First-principles data

When TiW$_{4}$B$_{6}$ (space group Cmmm) is calculated with r2SCAN, the nearest neighbours (B–B) is 1.75 Å, the nearest neighbours (W–B) is 2.31 Å and the nearest neighbours (Ti–B) is 2.37 Å.
When BaAg$_{3}$ (space group Pmmn) is calculated with r2SCAN, the mean Bader charge (Ba) is 1.26 e and the mean Bader charge (Ag) is -0.42 e.
We ran r2SCAN on RhIr$_{5}$Ga$_{6}$ (space group Cmmm) and found that its volume is 13.8 Å³ per atom.
When RbSbS$_{2}$ (space group P-1) is calculated with r²SCAN+rVV10, the gap slope with pressure is -51.8 meV/GPa, the computed gap slope with log volume is 1.09 eV, the computed least direct gap slope with log volume is 0.15 eV and the hydrostatic bulk modulus is 21.0 GPa.
When SrSc$_{4}$Mg$_{5}$ (space group P4/mmm) is calculated with r2SCAN, the net magnetic moment is 0.05 μB per atom.
When MgNi$_{2}$Ga (space group P4/mmm) is calculated with r2SCAN, the wavelength (dip in reflectance) is 420 nm and the reflectance (dip in reflectance) is 36 %.
We ran r²SCAN+U+rVV10 on Fe(CO$_{3}$)(O$_{2}$) (space group P1) and found that its volume is 10.7 Å³ per atom.
We ran r²SCAN+rVV10 on La$_{3}$YBi$_{4}$ (space group Cmmm) and found that its electrons per atom (filled shells, La 5d) is 2.0, its electrons per atom (filled shells, La 4f) is 0.2, its band centre from the Fermi level (filled shells, La 4f) is -1.23 eV, its electrons per atom (filled shells, Y 4d) is 1.8, its electrons per atom (filled shells, Bi 6s) is 1.6 and its band centre from the Fermi level (filled shells, Bi 6s) is -10.35 eV.